- hexagonal TiVP (space group P-62m, hexagonal): MACE-MPA-0 (machine-learned potential) bulk modulus 211 GPa
- hexagonal PtAu3 (space group P-6m2, hexagonal): DFT-PBEsol basal-plane resistivity due to electron-phonon scattering at 300 K 3.910 μΩ cm, phonon-limited electrical resistivity ρ_c at 300 K 5.206 μΩ cm, electron-phonon mass enhancement parameter λ 0.229, electron mean free path at 300 K 25.02 nm
- tetragonal MoRh2Al (space group I4/mmm, tetragonal): HISS magnetic moment per atom 0.21 μB per atom
- FeRhPt4 (space group Amm2): optB86b-vdW+SOC N(E) within ~0.2 eV of E_F 1.174 states/eV per atom, maximum local spin moment 3.073 Bohr magnetons, largest absolute orbital contribution to an atom's magnetic moment 0.046 Bohr magnetons
- hcp Ir (space group P63/mmc, hexagonal), +1.2% isotropic strain within the (11-20) plane: DFT-r2SCAN unit-cell edge length a 2.749 Å, c lattice constant 4.473 Å, density ρ 22.03 g/cm^3, mean nearest-neighbour (NN) spacing 2.707 Å, smallest first-neighbour distance of iridium 2.707 Å, longest Ir bond length in the first coordination shell 2.749 Å; vs lab value: unstrained Ir (Fm-3m): density = 22.55 g/cm³ (299 K, X-ray)
- rhombohedral Zn6HgSe3Te4 (space group R3m, rhombohedral): HISS theoretical band gap 0.94 eV
- cubic Li2O (space group Fm-3m, cubic), uniaxially strained by +4.5% along [001]: DFT-PBEsol strain energy 10.07 meV per atom, uniaxial stress σ (positive in tension) 8.866 GPa
- tetragonal TiTaWAl (space group P4mm, tetragonal): DFT-HSE06 N(E) within ~0.4 eV of E_F 0.395 states/eV per atom
- orthorhombic TaTiAu8 (space group Cmmm, orthorhombic): HISS N(E) within ~0.2 eV of E_F 0.355 states/eV per atom
- rhombohedral Nb2NiAl3 (space group R-3m, rhombohedral): DFT-HSE06 volume 14.7 Å^3/atom
- rhombohedral Cd4ZnS5 (space group R3m, rhombohedral): DFT-r2SCAN volume 24.2 Å^3/atom
- SiSn (space group P-6m2), at 0.5 GPa: DFT-HSE06 ΔV/V -0.760 %